Simulation summary

MgPtIn (I4mm), (100) surface, 5.2 Å film | PBEsol | surface energy 1.34 J/m²
Ta2Ni3Al (P63/mmc) | r²SCAN | heat of formation -0.37 eV/atom
PbCd2SeTe2 (Cm), (010) surface, 11.3 Å film | PET-OMat-S+D3(BJ) (machine-learned potential) | surface energy 0.32 J/m²
RuB, (10-10) thin film, ≈12 Å thick, B → P substitution at the outermost B sites | HSE06 | workfunction 5.20 eV
ordered Cd0.8Zn0.2Te (Cm), substitutional Bi impurity at the Te site (Bi_Te) (site 3 of 5), 1/15 substitution | AM05 | theoretical largest eigenvalue gap in the neighborhood of the Fermi level 0.416 eV | theoretical energy separation between the highest filled and lowest empty states 0.000 eV; vs measured: Cd0.8Zn0.2Te (alloy, F-43m): optical gap = 1.57 eV (300 K, transmission cut-on energy, optical transmission)
NaGaGeO4 (I-4), S substituting for O, 1 in 20 | RS-DDH | theoretical largest eigenvalue gap in the neighborhood of the Fermi level 6.058 eV | theoretical energy separation between the highest filled and lowest empty states 6.058 eV
CrRh3 (Pm-3m), (111)-oriented surface, film thickness 8.6 Å | PBEsol+DMFT | long-time d-shell moment in the paramagnet (maximum over sites) 3.827 μB | largest instantaneous d-shell magnetic moment 4.014 μB
Na2In2SiS6 (Cc), neutral Na vacancy (V_Na) (5-fold site), 44-atom supercell, referenced to the pure elements | r2SCAN+D3(BJ) (remark: doubtful: it includes the strain energy of another functional's geometry) | energy of formation 4.20 eV
ordered Sn0.5Ge0.25Si0.25 (Pm) | PET-OMAD-S (machine-learned potential) | Hill shear modulus 24.56 GPa | polycrystalline Young's modulus (Hill) 63.88 GPa | isotropic Poisson ratio (VRH) 0.300 | Vickers hardness HV from an empirical formula 3.709 GPa | longitudinal acoustic velocity (polycrystalline average) 4.105 km/s | isotropic aggregate VS 2.193 km/s
stannite Cu2ZnSiTe4, substitutional Zr impurity at the Zn site (Zr_Zn), 1/5 substitution | r²SCAN | cell length a 6.033 Å | cell parameter along the c axis 11.87 Å | average nearest-neighbor distance at the 4-coordinate dopant site 2.776 Å | volumetric strain based on volume per atom 1.642 %
Y2RhSi2 (C2/m), Pt substituting for Rh, 1 in 6 | PBEsol | substitution energy -0.29 eV
Al2PAs (C2/m) | optB86b-vdW | density of states within about 0.4 eV of the Fermi energy 0.205 states/eV per atom